Calculated properties

NbAs2 (C2/m, #12), (100) slab, 4.1 Å thick film
functional: GGA-PBEsol
surface energy: 1.27 J/m²

ordered Ge0.5Si0.5O2 (P21, #4), (100) slab, 4.3 Å thick film
functional: LDA
ionization potential: 8.61 eV

NbScSe2Te2 (Pmn21, #31), two-dimensional structure, 1L
functional: rVV10
remark: doubtful: it includes the strain energy of another functional's geometry
energy of formation: -0.70 eV per atom

Ga4Al2Sb2PN3 (Pm)
functional: PET-MAD-S 1.6 (machine-learned potential)
volume: 18.6 Å³ per atom

ordered In0.5Al0.5As0.5Sb0.5 (R3m, #160), Se incorporated on the As sublattice, substitution level 1/7
functional: r²SCAN
remark: doubtful
density of states within about 0.4 eV of the Fermi level: 0.126 states/eV per atom

ordered Si2.5Ge0.5N4 (I-4, #82)
functional: GGA-PBE
calculated band gap: 3.68 eV

Al5Cu3Ag2 (C2/m, #12), (010) slab, 6.2 Å thick film
functional: revPBE+D3(BJ)
work function: 4.44 eV

GeSb2Se4 (R3m, #160)
functional: rev-vdW-DF2
lattice constant a: 4.024 Å
lattice constant c: 39.01 Å
density: 5.757 g/cm³
mean distance to the nearest neighbour: 2.792 Å
mean spacing of the layers: 13.00 Å

ordered Sr0.25Ca0.75O (R-3m, #166)
functional: GGA-PBEsol
elastic constant C13: 62.38 GPa
elastic constant C33: 205.0 GPa
elastic constant C44: 76.33 GPa

Pt3Mg2O8 (R-3m, #166), (0001) slab, 14.5 Å thick film
functional: HSEsol
calculated smallest direct gap: 2.992 eV

HfO2 (C2/m, #12), (100) slab, 12.6 Å thick film
functional: r²SCAN
surface energy: 1.88 J/m²

InGaS2, sheet
functional: GGA-PBE
calculated widest gap near the Fermi level: 1.792 eV
calculated gap between filled and empty levels: 1.792 eV

ordered MgTe0.25S0.25Se0.5 (I-42m, #121)
functional: GGA-PBEsol
longitudinal speed of sound in a polycrystal: 4.555 km/s
transverse speed of sound in a polycrystal: 2.140 km/s
elastic Debye temperature: 239.7 K

ThReB4 (Cmmm), (010) surface, 9.5 Å film
functional: r2SCAN+SOC
work function: 3.14 eV

ordered Al0.5Ga0.5P0.75As0.25 (Amm2, #38)
functional: LDA
calculated band gap: 1.23 eV

perovskite MgKF3
functional: GGA-PBEsol
lattice constant a: 3.991 Å
density: 3.144 g/cm³
mean distance to the nearest neighbour: 2.161 Å
mean distance from Mg to its 6 nearest neighbours: 1.996 Å
lab value: a = 4.01 Å (perovskite, cubic or pseudocubic cell), density = 3.15 g/cm³ (perovskite)

SnGe2Sb2Te6 (Cm, #8), neutral vacant Te site (site 6 of 6), 33-atom simulation cell
functional: LDA
density of states within about 0.4 eV of the Fermi level: 0.337 states/eV per atom

tetragonal LaC2, (001) slab, 13.1 Å thick film
functional: GGA-PBE
surface energy: 0.78 J/m²

NiCoRuGe6 (P3m1, #156), (11-20) slab, 4.1 Å thick film
functional: PET-MAD-S 1.6 (machine-learned potential)
surface energy: 1.06 J/m²

ordered InSe0.5S0.5 (R3m, #160), two-dimensional structure, thickness of 4 layers
functional: r2SCAN+D3(BJ)
remark: doubtful
ionization potential: 5.64 eV

ordered In0.5Ga0.5As0.5Sb0.5 (R3m, #160), (11-20) slab, 6.4 Å thick film
functional: LDA
work function: 4.96 eV

2H-Ge
functional: HSEsol
calculated smallest direct gap: 0.323 eV

GaN, (10-10)-cut slab, approx. thickness 8 Å, Al instead of the outermost Ga
functional: GGA-PBEsol
electron affinity: 3.68 eV

ordered CsCd0.5Hg0.5Cl3 (Fm-3m, #225)
functional: PET-MAD-S 1.6 (machine-learned potential)
remark: doubtful: the cell and its end members may not have kept one structure
energy of mixing from CsCdCl3 and CsHgCl3 in the Pm-3m structure: 1.524 meV/atom